HfZrS4 [P2/m] was studied in r2SCAN+rVV10, where its enthalpy of mixing ΔH_mix from the R3̄m end members HfS₂ and ZrS₂ equals 0.773 meV atom⁻¹.